Simulation summary

Compound & Space group & System & Functional & d_min(Sn–X) in bulk, X = any neighboring atom, charge state 0 [angstrom] & Löwdin atomic charge on Sn in the bulk (q = 0) [e] & Bulk defect relaxation volume (q = 0) [Å³] \\
\hline
Ge & Fd3̄m, cubic & Ge-site Sn impurity at the 90-degree Shockley partial dislocation, Burgers vector 1/6⟨112⟩, line along ⟨110⟩, glide plane (111), core structure: glide set, with the single-period reconstruction, one defect per 16.1 Å of line & r²SCAN & 2.59 & 0.26 & 11.0 \\